Simulation summary

formula	symmetry	theory	result
K$_{2}$AgTaS$_{4}$	Fddd	DFT-r2SCAN	r2SCAN electronic dielectric constant 4.03
Ba$_{2}$MoO$_{3}$F$_{4}$	Cc	DFT-HSE06	calculated direct band gap 4.70 eV